Simulation summary

formula	symmetry	case	method	electron work function [eV]
Ta4InSe4S4(001)	F-43m, No. 216	15.6 Å thick	r²SCAN+SOC	4.8
TiCoPtGa(100)	I-4m2, No. 119	3.9 Å thick	DFT-PBEsol	4.4
Y4Ga2N	I4/mmm	(001) surface, 14.8 Å film	DFT-r2SCAN	2.9
MnFe2CoPt2	P4mm	(110) surface, 3.7 Å film	DFT (LDA)	5.0